Simulation summary

At the PBEsol level, a (101) film of Zr6C2N (about 10 Å thick ({301} on the underlying tetragonal axes), with B for the outermost C) shows a work function φ of 3.5 eV.
According to r2SCAN, a neutral Sn vacancy (site 5 of 5) in Sn5Ge9Si2 (Cm) (48-atom cell) has an electronic DOS in a window of about ±0.4 eV centered on the Fermi energy of 0.164 states/eV per atom.
At the PBEsol level, the (110) surface of Zr4CrZn3 (P4/mmm) (9.3 Å film) shows a work function φ of 4.1 eV.
According to HSE06, the (100) face of tetragonal LaAg2Sn2 (I4/mmm, tetragonal) (6.8 Å film) (remark: doubtful: it includes the strain energy of another functional's geometry) has a surface energy γ of 1.0 J/m².
At the r2SCAN level, the (100) face of monoclinic AuAsTe (C2/m, monoclinic) (5.7 Å film) shows an electron affinity (EA) of 3.9 eV.
According to MACE-MPA-0 (machine-learned potential), the (110) face of cubic MgNbOsGa (F-43m, cubic) (15.5 Å film) has a surface energy γ of 1.6 J/m².
At the HSE06 level, the (100) face of B19 MoRh (6.6 Å film) (remark: doubtful: it includes the strain energy of another functional's geometry) shows a surface energy γ of 2.7 J/m².
At the PBEsol+D3(BJ) level, the (001) surface of MgB2C2 (Pnnm) (5.5 Å film) (remark: doubtful: it includes the strain energy of another functional's geometry) shows a surface energy γ of 3.0 J/m².
At the PBEsol level, a neutral Y monovacancy (V_{Y}) (site 1 of 2) in tetragonal CaY3Si8 (P-4m2, tetragonal) (24-atom cell) shows an electronic DOS in a window of about ±0.4 eV centered on the Fermi energy of 0.338 states/eV per atom.
According to HSE06, P substituting for N (site 3 of 4) in Sc6GaN7 (I4/mmm) (14.3% P) (remark: doubtful: the k-points may have missed a band edge, or a crossing of bands) has a calculated gap between the highest occupied and lowest unoccupied levels of 0.088 eV.
According to PBEsol, a (001) slab of HfTi2Sb (about 8 Å thick (on the ordered crystal's own axes), with Zr for the outermost Ti) has a calculated E_gap of 0.0 eV.
According to PBEsol, Nb replacing Zr (Nb_{Zr}) (14-fold site) in trigonal Zr6RuBi2 (P31m, trigonal) (1 in 18) has an energy of substitution of 0.6 eV.
According to r2SCAN, a neutral In monovacancy (V_{In}) in cubic Ti3In (Fm-3m, cubic) (32-atom cell) (remark: doubtful) has an electronic DOS in a window of about ±0.4 eV centered on the Fermi energy of 0.875 states/eV per atom, a spin polarization around the Fermi energy of 0.96 %, a net μ_spin per cell of 14.38 μB and a highest spin magnetic moment among all atomic sites of 1.620 μB.
At the PET-OMat-S (machine-learned potential) level, Lu substituting for Np in NpCuPO (P4/nmm) (1 in 8) shows an energy of substitution of -1.1 eV.
According to HSE06, orthorhombic YNbN2O (Pmc21, orthorhombic) has an atomic volume of 13 Å³ per atom.
According to N12, the (11-20) face of trigonal ordered Sc0.5In0.5N (P3m1, trigonal) (5.3 Å film) has a valence band maximum below the vacuum level of 4.2 eV.
According to PBEsol, a neutral P monovacancy (V_{P}) in tetragonal UPTe (I4/mmm, tetragonal) (30-atom cell, from the pure elements) has an E_f of 2.0 eV.
According to PBEsol, the (001) surface of CoPtSi2 (P21) (9.4 Å film) has a surface energy γ of 1.4 J/m².
According to r2SCAN, the (001) face of tetragonal Pt8In (I4/mmm, tetragonal) (7.9 Å film) has a work function φ of 5.4 eV.
According to r2SCAN, BaPdGe2 (R-3m) has a cell length a of 4.308 angstrom, a unit-cell edge length c of 17.85 angstrom, a theoretical density of 6.757 g/cm3, a nearest-neighbor distance averaged over all atoms of 2.782 angstrom and a separation of the closest pair of atoms of 2.594 angstrom.
At the LDA level, a neutral Br interstitial (Br_{i}) in triclinic CsSnFBr2 (P-1, triclinic) (30-atom cell, from the pure elements) (remark: doubtful: it includes the strain energy of another functional's geometry) shows an E_f of 0.1 eV.
According to LDA, tetragonal ZrTi2Mn (P4/mmm, tetragonal) (remark: doubtful: it includes the strain energy of another functional's geometry) has a formation energy per atom of -0.1 eV per atom.
At the SG4 level, Co replacing Cu (Co_{Cu}) (5-fold site) in tetragonal La2PdCu3Zn4 (P-4m2, tetragonal) (1 in 12) shows an electronic DOS in a window of about ±0.4 eV centered on the Fermi energy of 0.672 states/eV per atom.
At the LDA level, the (010) face of monoclinic AgBi2Se3Cl (P21/m, monoclinic) (4.1 Å film) shows a valence band maximum below the vacuum level of 5.6 eV.